Compound, System, Theory, Remark, Long-range migration barrier from the deepest site (charge +1) [eV]
interstitial H in amorphous InGaZnO4, 168-atom sample no. 2, HISS, "a learned potential made the glass; the activation energy is too high, to judge by measurements", 1.24